First-principles data

The band of the bend of OH bonded to Ga (one mode per cell) at the reacting site after the step Ga-O-H* + HfCl4 → Ga-O-HfCl3* + HCl (earlier: GaMe3 binds at O-H and loses Me as CH4, then H2O replaces the grafted group's Me with OH, releasing CH4 (twice)) on hydroxylated α-cristobalite SiO₂(101) (single silanols, 4.9 OH/nm²) (1.6 nm² cell) was studied in r²SCAN+rVV10 (remark: not checked against measurements; the product may have lower forms), where its absolute IR intensity A per cell (E-field perpendicular to the surface) equals 14 km/mol.
The band of the symmetric C-H stretch of CH2 bonded to C and N (3 modes per cell) at the reacting site after the step Si-H* + Hf(NEt2)4 → Si-Hf(NEt2)3* + HNEt2 on H-terminated Si(100)-(2×1) (one H per dimer atom) (1.2 nm² cell) was studied in rev-vdW-DF2 (remark: not checked against measurements; the product may have lower forms), where its absolute IR intensity A per cell (E-field perpendicular to the surface) equals 12 km/mol.